Simulation summary

At the r2SCAN+rVV10 level, the reaction BH3(g) → BH2* + H* (dissociative adsorption) at the two atoms of one dimer (bare Ge and bare Ge) on clean (2×1)-reconstructed Si0.75Ge0.25(001) under −1.0% epitaxial strain, matched to Si (A = 2.36 nm² per surface cell) (remark: one random arrangement of the alloy) shows a length of the newly formed B-Ge bond in the product of 1.97 Å and a length of the newly formed H-Ge bond in the product of 1.54 Å.